DFT results

cubic perovskite SrTiO3, V_O^{×}, supercell size: 40 atoms, reference: pure elements by DFT (PBEsol) (remark: doubtful: it includes the strain energy of another functional's geometry) → formation energy 5.31 eV
K-Ni-In compound KNi2In9 in P6/mmm, V_In^{×} (next to 8 In and 2 Ni), 24-site supercell by DFT-LDA → density of states within about 0.4 eV of the Fermi level 0.331 states/eV per atom